Computed values

carbon-doped ZrO2 in the polar Pca2_1 phase, C on 3.12% of cation sites, fully relaxed, one Zr31CO64 SQS, uniform shift-across (SA) switching path through Pbcm, O passing through the cation planes by HSE06 on r²SCAN+rVV10 geometries → calculated band gap Eg (at the transition state) 4.96 eV
layered hexagonal GaN co-doped with 12.5 cat% Li and 12.5 cat% Nb, held flat, fully relaxed, single Ga36Li6Nb6N48 SQS by HSE06 on r²SCAN+rVV10 geometries (remark: this method missed its lab check) → calculated band gap Eg (counting any defect levels) 1.02 eV
polar orthorhombic (Pca21) HfO2 with N on 3.12% of the anion sites and compensating vacancies on 1.56% of the O sites, film orientation: (111), biaxial strain: 0%, cell: Hf32O61N2 by r2SCAN (remark: not checked against measurements) → calculated band gap Eg (counting any defect levels) 3.87 eV
tetragonal (P42/nmc) Hf0.5Zr0.5O2 with Sr on 3.12% of the cation sites and compensating vacancies on 1.56% of the O sites, clamped to the polar phase's (111) plane at -1% biaxial strain, in its own lowest orientation, one quasi-random Zr16Hf15SrO63 cell by HSE06 on r²SCAN+rVV10 geometries (remark: not checked against measurements; the tetragonal cell is distorted, and is tetragonal only on average) → calculated band gap Eg (counting any defect levels) 5.53 eV
orthorhombic MoF6 by rev-vdW-DF2 (remark: has imaginary modes; on a k-mesh that can miss the band edges) → calculated band gap Eg 4.06 eV
h-BN-like Al0.67Sc0.33N with 8.33% Lu substitution on the cation sublattice, layers constrained to be planar, fully relaxed, single Al28Sc16Lu4N48 SQS by HSE06 on r²SCAN+rVV10 geometries (remark: this method missed its lab check) → calculated band gap Eg (counting any defect levels) 2.38 eV
anatase TiO2 supercell of 16 formula units with 1 Ti replaced by Sc and 1 H added interstitially, most stable configuration found, stress-free, Pm symmetry by r²SCAN+rVV10 (remark: not checked against measurements) → calculated band gap Eg 2.58 eV
polar o-ZrO2 with 6.25% of the cations replaced by Y and 1.56% of the O sites left vacant as compensation, (001) thin film, in-plane biaxial strain +1%, one Zr30Y2O63 quasirandom supercell, homogeneous ferroelectric switching along the Pbcm path in which O²⁻ penetrates the cation planes by HSE06 on r²SCAN+rVV10 geometries → calculated band gap Eg (at the transition state) 4.59 eV
polar o-Hf0.5Zr0.5O2 with 6.25% of the cations replaced by Al and 1.56% of the O sites left vacant as compensation, Hf15Zr15Al2O63 SQS supercell, one configuration, matched to the polar phase's (001) plane at -1% biaxial strain, own lowest-energy orientation by r²SCAN+rVV10 (remark: not checked against measurements) → calculated band gap Eg (counting any defect levels) 4.10 eV
Hf-doped wurtzite AlN with Hf on 6.25% of cation sites and charge-compensating vacancies on 2.08% of cation sites, fully relaxed, single Al44Hf3N48 SQS by HSE06 (remark: this method missed its lab check) → calculated band gap Eg (counting any defect levels) 3.92 eV
Ga/Ta co-doped tetragonal Hf0.5Zr0.5O2 (P42/nmc) with 12.5% Ga and 12.5% Ta on the cation sites, fully relaxed, single Hf12Zr12Ga4Ta4O64 SQS by HSE06 (remark: not checked against measurements; the tetragonal cell is distorted, and is tetragonal only on average) → calculated band gap Eg (counting any defect levels) 5.53 eV
rutile TiO2 with 1 Al for Ti and 1 F for O in 8 formula units, lowest arrangement found, (101) film clamped to the lattice of IrO2, space group P1 by DD-PBE0 on r²SCAN+rVV10 geometries (remark: not checked against measurements; for one orientation of the dopants) → calculated band gap Eg 3.47 eV